Calculated properties

Compound & Space group & Case & Functional & Remark & Solute–vacancy binding enthalpy at 0 K (positive when the pair is bound) [eV] \\
\hline
titanium monosilicide & Pnma, orthorhombic & K diffusing by the vacancy mechanism, replacing silicon, paired with a silicon vacancy, with b < c < a & r²SCAN & not checked against measurements; the host rearranges differently round the pair and the lone vacancy; in the lowest pair an atom of Ti has filled the Si vacancy and left its own site empty & 1.62 \\
tungsten disilicide & I4/mmm, tetragonal & Fe diffusing by the vacancy mechanism, substitutional on the W site, paired with V_W & optB86b-vdW on r²SCAN geometries & not checked against measurements; may not be converged with the cell's size & 0.13 \\
tantalum aluminum carbide (Ta$_{2}$AlC) & P6$_{3}$/mmc, hexagonal & Sn diffusing by the vacancy mechanism, substitutional on the Al site, paired with V_Al & RPBE on r²SCAN geometries & not checked against measurements & 0.28 \\
zirconium diboride & P6/mmm, hexagonal & Os diffusing by the vacancy mechanism, substitutional on the Zr site, paired with V_Zr & r²SCAN & not checked against measurements; may not be converged with the cell's size & 0.84 \\
Ni-Al compound Ni$_{2}$Al$_{3}$ & P$\bar{3}$m1, trigonal & Zr diffusing by the vacancy mechanism, substitutional on the Al site, paired with V_Al & optB86b-vdW on r²SCAN geometries & not checked against measurements; the host rearranges differently round the pair and the lone vacancy; in the lowest pair an atom of Ni has filled the Al vacancy and left its own site empty & 0.93 \\
Pd2Si & P-62m & Ag migration by the vacancy mechanism, on Pd's site, paired with a vacancy of Pd & r²SCAN & not checked against measurements & 0.02 \\
RhSi & Pnma & La migration by the vacancy mechanism, on Si's site, paired with a vacancy of Si, axes b < a < c & r²SCAN & not checked against measurements; may not be converged with the cell's size; the host rearranges differently round the pair and the lone vacancy & 2.04 \\
niobium trialuminide & I4/mmm, tetragonal & Ga diffusing by the vacancy mechanism, substitutional on the Al site, paired with V_Al & PBEsol on r²SCAN geometries & not checked against measurements & 0.00 \\
ruthenium monosilicide & Pm$\bar{3}$m, cubic & Zn diffusing by the vacancy mechanism, substitutional on the Si site, paired with V_Si & RPBE on r²SCAN geometries & not checked against measurements; may not be converged with the cell's size & -0.19 \\
tantalum nitride & P$\bar{6}$m2, hexagonal & Ir diffusing by the vacancy mechanism, substitutional on the N site, paired with V_N & RPBE on r²SCAN geometries & not checked against measurements & 1.28 \\
molybdenum phosphide & P$\bar{6}$m2, hexagonal & Os diffusing by the vacancy mechanism, substitutional on the Mo site, paired with V_Mo & RPBE on r²SCAN geometries & not checked against measurements; a structure wasn't relaxed in its final electronic state & 0.22 \\
zirconium carbide & Fm$\bar{3}$m, cubic & Ir diffusing by the vacancy mechanism, substitutional on the C site, paired with V_C & RPBE on r²SCAN geometries & not checked against measurements & 0.38 \\